DFT results

GeSi₅ in P-3m1, no. 164, -1% [0001] uniaxial strain by GFN1-xTB (tight binding) → lowest optical phonon frequency at Γ (imaginary shown as negative) 48.94 cm⁻¹
GaAl₅P₄As₂ in Cm, no. 8, under biaxial strain of -2% in the (001) plane by r²SCAN → length of lattice vector a 14.23 Å, lattice constant b 3.830 Å, cell length c 9.458 Å, ρ_calc 3.199 g/cm³, nearest-neighbor distance averaged over all atoms 2.362 Å, min. P–1NN distance 2.342 Å
Lu₂IrCo in P4/mmm, no. 123, under 10 GPa by vdW-DF-cx → magnetic moment 0.1 Bohr magnetons per atom
vanadium(IV) sulfide (VS₂) in Pa-3, no. 205 by PBEsol+SOC → largest atomic spin magnetic moment 2.416 μB, maximum absolute m_orb over all atomic sites 0.025 μB